Compound  Space group  Method  Lowest zone-center optical phonon frequency (negative if imaginary) [cm^-1]
Fe4LaSr3C4  I4mm  MACE-MPA-0 (machine-learned potential)  55.75
Ca2CoPtN  P4/mmm  GGA-PBEsol  36.03